Compound	Symmetry	System	Theory	E_strain [meV atom⁻¹]	⟨σ∥⟩ (tension positive) [GPa]
ordered In0.4Ga0.6N	R3m, no. 160	ε_biax = -3.6% in the (0001) plane	GGA-PBEsol	37.65	-13.41